DFT results

| Formula | Space group | System | Functional | Remark | ω_max(Γ) [cm^-1] |
|---|---|---|---|---|---|
| PdPtHf4 | P4/mmm, tetragonal | +1.2% [001] uniaxial strain | PET-OMAD-S (machine-learned potential) | without LO-TO splitting | 168 |
| AlCdCuTe3 | Cm, monoclinic | - | GAM | without LO-TO splitting | 295 |
| NbTaCSe2 | C2/m, monoclinic | - | rVV10 | without LO-TO splitting | 582 |
| In6P4SbAs | Cm, monoclinic | +1.5% (010) biaxial strain | r2SCAN meta-GGA | without LO-TO splitting | 311 |
| CdNa3H5 | I4/mcm, tetragonal | - | r2SCAN meta-GGA | without LO-TO splitting | 1588 |
| Au2Mo3V3 | R32, rhombohedral | - | DFT (PBEsol) | without LO-TO splitting | 261 |
| KGeO6I | P312 | - | MACE-MPA-0 (machine-learned potential) | without LO-TO splitting | 656 |
| NaICl2 | C2/c, monoclinic | +2% (001) biaxial strain | MACE-MPA-0 (machine-learned potential) | without LO-TO splitting | 272 |
| Hf2InN | P63/mmc | - | DFT (PBEsol) | without LO-TO splitting | 542 |
| InAlSb2 | R3m | -0.8% uniaxial strain along [11-20] | PET-OMAD-S (machine-learned potential) | without LO-TO splitting | 312 |
| C11b AlCr2 | - | -1.6% (110) biaxial strain | MACE-MPA-0 (machine-learned potential) | without LO-TO splitting | 365 |
| Ca3PN3 | P4/mmm, tetragonal | - | DFT (PBEsol) | without LO-TO splitting | 1014 |
| Pd2Au2Zn | I4/mmm | - | HSE06 hybrid DFT | without LO-TO splitting | 211 |
| LiH4WNS4 | I-4 | - | rev-vdW-DF2 | without LO-TO splitting | 3246 |
| AuSbS2 | Pm, monoclinic | - | r2SCAN+D3(BJ) | without LO-TO splitting | 380 |
| ordered InP0.5As0.5 | C2/m, monoclinic | - | PET-OMAD-S (machine-learned potential) | without LO-TO splitting | 429 |
| GeSb2Se4 | R-3m, rhombohedral | external pressure of 0.5 GPa | DFT-LDA | without LO-TO splitting | 212 |
| NbNaAg2Se4 | I-42m, tetragonal | keeping the K2NaNbSe4 lattice | SevenNet-0 (machine-learned potential) | without LO-TO splitting | 299 |
| ordered In0.2Ga0.4Al0.4P | I-4m2, tetragonal | keeping the InGa2Al2As5 lattice | HSE06 hybrid DFT | without LO-TO splitting | 410 |
| stannite Cu2CdSnS4 | I-42m | at 1.5 GPa | DFT-LDA | without LO-TO splitting | 353 |
| distrontium copper trioxide | Immm, orthorhombic | +1% [001] uniaxial strain | HSE06 hybrid DFT | without LO-TO splitting | 528 |
| VLiF6 | Fm-3m, cubic | - | PET-MAD-S 1.6 (machine-learned potential) | without LO-TO splitting | 694 |
| CrCo2Al | Fm-3m | -1% biaxial strain in the (001) plane | DFT (PBEsol) | without LO-TO splitting | 369 |
| Zn4ScEu | Pmmm, orthorhombic | - | PET-OMat-S (machine-learned potential) | without LO-TO splitting | 206 |